{"formula": "YCoMn", "sg": "Pmma, no. 51", "xc": "PBEsol", "remark": "without LO-TO splitting", "top zone-centre optical mode [1/cm]": 352}
{"formula": "Ba4SrMgN2Bi2", "sg": "Cmmm, no. 65", "xc": "SevenNet-0 (machine-learned potential)", "remark": "without LO-TO splitting", "top zone-centre optical mode [1/cm]": 479}
{"formula": "Mn3Pd4", "sg": "C2/m, no. 12", "xc": "r2SCAN", "remark": "not the ground state", "calculated band-gap energy [eV]": 0.0}
{"formula": "Hf4FeCu3", "sg": "Pmmm, no. 47", "case": "+0.8% biaxial strain in the (001) plane", "xc": "PBEsol", "density of states within about 0.2 eV of the Fermi energy [states/eV per atom]": 0.992, "E_strained − E_unstrained [meV atom⁻¹]": 1.351, "mean biaxial stress (tension positive) [GPa]": 1.798}
{"formula": "CoFe3N4", "sg": "Fmm2", "xc": "PBEsol", "density of states within about 0.4 eV of the Fermi energy [states/eV per atom]": 0.617, "configurational energy (Pc ordering taken as zero) [meV atom⁻¹]": 2.373}
{"formula": "MgAl2O4 spinel", "sg": "Fd-3m", "xc": "HSE06", "calculated band-gap energy [eV]": 7.2}
{"formula": "iron (Fe)", "sg": "Fm-3m, no. 225", "case": "+0.5% uniaxial strain along [111]", "measured": "unstrained Fe (α, bcc): saturation moment per atom = 2.2 μB (low temperature)", "xc": "WC", "remark": "doubtful: differences from other cells or methods may come from unequal k-meshes, smearings or other settings", "net magnetic moment μ [μB/atom]": 0.4}
{"formula": "Zn2Cd2SeTe3", "sg": "Amm2", "xc": "MACE-MPA-0 (machine-learned potential)", "lowest Γ-point phonon frequency excluding acoustic modes (imaginary reported as negative) [1/cm]": 31.30}
{"formula": "FeCo4Pt", "sg": "P6/mmm, no. 191", "case": "+3% shear strain between [0001] and [11-20]", "xc": "r2SCAN", "net magnetic moment μ [μB/atom]": 1.8}
{"formula": "D024 TiPt3", "sg": "P6_3/mmc, no. 194", "case": "+2% biaxial strain in the (0001) plane, other dimensions held", "xc": "r2SCAN", "avg. NN distance rNN [Å]": 2.791, "shortest Pt nearest-neighbour distance [Å]": 2.791, "maximum distance from Pt to its first-shell neighbors [Å]": 2.834}
{"formula": "Rb2KNF6", "sg": "Fm-3m", "xc": "SCAN+rVV10", "orientationally averaged effective hole mass (harmonic average) [m_e]": 1.947}
{"formula": "CoPd4Al5", "sg": "P4/mmm, no. 123", "xc": "PBEsol", "calculated band-gap energy [eV]": 0.0}
{"formula": "Ba2HfNbO6", "sg": "Fm-3m, no. 225", "case": "+1% biaxial strain in the (111) plane", "xc": "PET-OMAD-S (machine-learned potential)", "E_strained − E_unstrained [meV atom⁻¹]": 2.537, "mean biaxial stress (tension positive) [GPa]": 2.894}
{"formula": "Sc4AgCu2Zn", "sg": "R-3m, no. 166", "xc": "PET-MAD-S 1.6 (machine-learned potential)", "V/N [A^3/atom]": 18}
{"formula": "RuCuAl4", "sg": "C2/m, no. 12", "case": "+1.5% uniaxial strain along [100]", "xc": "r2SCAN", "density of states within about 0.2 eV of the Fermi energy [states/eV per atom]": 0.213, "E_strained − E_unstrained [meV atom⁻¹]": 1.682, "axial stress under uniaxial loading (tensile positive) [GPa]": 2.453}
{"formula": "CuAl", "sg": "Pm-3m, no. 221", "case": "on the lattice of NiAl", "xc": "r2SCAN", "remark": "without LO-TO splitting", "top zone-centre optical mode [1/cm]": 316}
{"formula": "Pb4SnS2Se3", "sg": "R-3m, no. 166", "xc": "PBE0", "calculated lowest direct bandgap [eV]": 1.068}
{"formula": "BiFeO3", "sg": "R3c", "xc": "HSE06", "remark": "not the ground state; doubtful: it includes the strain energy of another functional's geometry", "formation energy [eV per atom]": -1.3}
{"formula": "ZrNbSi2Bi2", "sg": "P4mm, no. 99", "case": "-1.2% uniaxial strain along [001]", "xc": "r2SCAN", "calculated band-gap energy [eV]": 0.0}
{"formula": "RbLiSe", "sg": "P4/nmm", "case": "-1.2% uniaxial strain along [100]", "xc": "PET-OMat-S+D3(BJ) (machine-learned potential)", "lowest Γ-point phonon frequency excluding acoustic modes (imaginary reported as negative) [1/cm]": 71.35}
{"formula": "Fe5Co5PtNi", "sg": "Imm2, no. 44", "xc": "EAM (force field)", "remark": "without LO-TO splitting", "top zone-centre optical mode [1/cm]": 320}
{"formula": "Mg2CdSnO4", "sg": "Imm2, no. 44", "xc": "SevenNet-0 (machine-learned potential)", "formation energy [eV per atom]": -1.7}
{"formula": "Au2InPd7Sn2", "sg": "Cm", "xc": "PBEsol", "density of states within about 0.4 eV of the Fermi energy [states/eV per atom]": 0.432}
{"formula": "Co4Al3Ge", "sg": "Pmmm, no. 47", "case": "-3% uniaxial strain along [001]", "xc": "TASK", "density of states within about 0.2 eV of the Fermi energy [states/eV per atom]": 0.382, "spin polarization near the Fermi level [%]": 59.25, "maximum atom-resolved spin moment [μ_B]": 0.507}
{"formula": "FeCoSi", "sg": "P6_3/mmc, no. 194", "xc": "PBEsol", "V/N [A^3/atom]": 11}
{"formula": "BaPbHf2O6", "sg": "Pmm2, no. 25", "xc": "r2SCAN", "lowest Γ-point phonon frequency excluding acoustic modes (imaginary reported as negative) [1/cm]": 36.93}
{"formula": "Zr4RuAu", "sg": "P4/mmm, no. 123", "xc": "SCAN", "remark": "doubtful: it includes the strain energy of another functional's geometry", "formation energy [eV per atom]": -0.5}
{"formula": "C4H10Se", "sg": "P1, no. 1", "case": "on the lattice of C4H10S", "xc": "rVV10", "orientationally averaged effective hole mass (harmonic average) [m_e]": 2.964}
{"formula": "ZrAu4", "sg": "I4/m, no. 87", "xc": "rev-vdW-DF2", "calculated band-gap energy [eV]": 0.0}
{"formula": "Ni3FePt4", "sg": "P4/mmm, no. 123", "xc": "r2SCAN", "V/N [A^3/atom]": 13}
{"formula": "Cu8AgAu", "sg": "P2/m, no. 10", "xc": "PBEsol", "V/N [A^3/atom]": 13}
{"formula": "Tl4Sb3PS4", "sg": "Cm, no. 8", "xc": "PBEsol", "formation energy [eV per atom]": -0.1}